Simulation summary

We ran r2SCAN ΔSCF on r2SCAN+rVV10 geometries on a surface Ir atom (bonded to 12 Ir; 2.2 Å below the surface's top heavy atom; one of 16 alike) of Ir(111) (clean surface) and found that its Ir 4f7/2 XPS peak position on a Fermi-referenced binding-energy scale calibrated with one measured line is 60.96 eV, its Ir 4f7/2 core-level shift with respect to the substrate line is 0.15 eV, its Ir 4f7/2 core-level shift excluding final-state screening, relative to the same line of the substrate is 0.16 eV and its final-state (screening) contribution to the Ir 4f7/2 binding energy shift from the substrate line is -0.01 eV.